Calculated properties

thermal ALD of Rh on Rh(111) from Rh(cod)Cp, then O2, then H2, doses: 10 Pa for 2 s then 100 Pa for 10 s then 100 Pa for 10 s, with 5 s purges, cod: 1,5-cyclooctadiene by a mean-field microkinetic model on r²SCAN+rVV10//rev-vdW-DF2 (worse than guessing on published processes) (remark: this model missed its lab check; the model has no sink for the precursor's carbon, so any that stays limits growth; the slab's lower magnetic state isn't used) → lowest temperature of the ALD window (scanned from 50 to 400 °C) 175 °C
thermal ALD of Ir on Ir(211) from Ir(acac)(CO)2, then H2O, doses: 10 Pa for 2 s then 100 Pa for 10 s, with 5 s purges, acac: acetylacetonate by a mean-field microkinetic model on RPBE//rev-vdW-DF2 (worse than guessing on published processes) (remark: this model missed its lab check; every site acts as a step edge in the model; the precursor already loosens a ligand as it lands; the model has no sink for the precursor's carbon, so any that stays limits growth) → lowest temperature of the ALD window (scanned from 50 to 400 °C) 300 °C
thermal ALD of molybdenum on Mo(110) with MoF<sub>6</sub> as the precursor, followed by CH<sub>3</sub>CH<sub>2</sub>I and then H<sub>2</sub>, doses: 10 Pa for 2 s then 100 Pa for 10 s then 100 Pa for 10 s, with 5 s purges by a mean-field microkinetic model on optB88-vdW//rev-vdW-DF2 (worse than guessing on published processes) (remark: this model missed its lab check) → lowest temperature of the ALD window (scanned from 50 to 400 °C) 275 °C, highest temperature of the ALD window (scanned from 50 to 400 °C) 400 °C
thermal Ru ALD on Ru(0001) using sequential pulses of Ru(acac)2(CO)<sub>2</sub>, O<sub>3</sub> and H<sub>2</sub>, doses: 10 Pa for 2 s then 100 Pa for 10 s then 100 Pa for 10 s, with 5 s purges, acac: acetylacetonate by a mean-field microkinetic model on optB88-vdW//rev-vdW-DF2 (worse than guessing on published processes) (remark: this model missed its lab check; the model has no sink for the precursor's carbon, so any that stays limits growth) → lowest temperature of the ALD window (scanned from 50 to 400 °C) 150 °C